## ordered Hf0.5Zr0.5O2 in P2_1, Na_i, an ordered alloy
DFT-r2SCAN results
remark: this charge state isn't settled
distance from the Na atom to its nearest neighbour, O (charge -1): 2.03 Å